Simulation summary

At the PET-MAD-S 1.6 (machine-learned potential) level, ordered AlAs0.6Sb0.4 in Imm2 (under biaxial strain of +3% in the (001) plane) shows a volume of 26.2 Å³ per atom. According to r²SCAN, Sr2AgGa in Amm2 has a resistivity at 300 K of 42.5 μΩ cm. According to LDA, WMoHfO8 in P3m1 (remark: doubtful) has a hole mass (harmonic mean over directions) of 3.272 m_e. At the r²SCAN+rVV10 level, ZnNiGe in P4/nmm shows a density of states within about 0.2 eV of the Fermi level of 0.515 states/eV per atom.